Calculated properties

Compound	System	Functional	Remark	Result
surface-hydroxylated m-ZrO2(-111) (4.5 OH_br/nm²)	surface Zr atom (bonded to 6 O; 1.8 Å below the adsorbate-free surface's top heavy atom) beside reacted Hf(NEt2)4 (turned into C16H41HfN4 (with H from the slab, on O)), adsorbed at a surface density of 0.56 × 10¹⁴ per cm²	r2SCAN ΔSCF on r2SCAN+rVV10 geometries	its lab check passed, but had no case like this; other products may be lower; less sure for a transition metal in a compound	core-level Zr 3d5/2 binding-energy shift (relative to the substrate's own line) 0.06 eV; initial-state part of the Zr 3d5/2 shift (relative to the substrate's own line) 0.03 eV; final-state (screening) part of the Zr 3d5/2 shift (relative to the substrate's own line) 0.03 eV
bare w-ZnO(10-10)	Zr atom (in C9H17N2Zr; bonded to 2 N and 5 C, and to 2 O of the surface) of the adsorbed product of the step ZrCp(NMe2)3 → Zr(C5H5)(NMe2)2* + NMe2*, adsorbed at a surface density of 0.75 × 10¹⁴ per cm²	HSE06 ΔSCF on r2SCAN+rVV10 geometries	not checked against measurements; the product may have lower forms; less sure for a transition metal in a compound	core-level Zr 3d5/2 binding-energy shift (relative to Zr bonded to 3 N and 5 C in gaseous ZrCp(NMe2)3) 1.64 eV
bare a-Al2O3	Zr atom (bonded to 4 Cl, and to 2 O of the surface) of intact adsorbed ZrCl4, adsorbed at a surface density of 0.90 × 10¹⁴ per cm²	HSE06 ΔSCF on r2SCAN+rVV10 geometries	not checked against measurements; one small patch, and a learned potential made the glass; at best metastable, as a reacted form is lower; less sure for a transition metal in a compound	core-level Zr 3d5/2 binding-energy shift (relative to Zr bonded to 4 Cl in gaseous ZrCl4) -0.89 eV
p(2×2) asymmetric-dimer reconstruction of clean Ge(100)	Zr atom (bonded to 4 Cl, and to Ge of the surface) of intact adsorbed ZrCl4, adsorbed at a surface density of 0.78 × 10¹⁴ per cm²	r2SCAN ΔSCF on r2SCAN+rVV10 geometries	not checked against measurements; less sure, as electrons probably drifted into a level that the hole pulls down; less sure for a transition metal in a compound	core-level Zr 3d5/2 binding-energy shift (relative to Zr bonded to 4 Cl in gaseous ZrCl4) -3.13 eV; final-state (screening) part of the Zr 3d5/2 shift (relative to Zr bonded to 4 Cl in gaseous ZrCl4) -2.56 eV
hexagonal La2O3(0001) hydroxylated to 10.0 OH groups/nm²	Zr atom (in C7H12NOZr; bonded to O, N and 5 C, and to 3 O of the surface) of the adsorbed product of the step O-Zr(C5H5)(NMe2)2* + H2O → O-Zr(C5H5)(NMe2)(OH)* + HNMe2 (earlier: ZrCp(NMe2)3 binds at O-H and loses NMe2 as HNMe2), adsorbed at a surface density of 0.83 × 10¹⁴ per cm²	r2SCAN ΔSCF on r2SCAN+rVV10 geometries	not checked against measurements; one of several forms of this termination; the surface is metastable, as it has a lower form; the product may have lower forms; a little less sure, as it converged slowly; less sure for a transition metal in a compound	core-level Zr 3d5/2 binding-energy shift (relative to Zr bonded to 3 N and 5 C in gaseous ZrCp(NMe2)3) -0.76 eV; final-state (screening) part of the Zr 3d5/2 shift (relative to Zr bonded to 3 N and 5 C in gaseous ZrCp(NMe2)3) -0.65 eV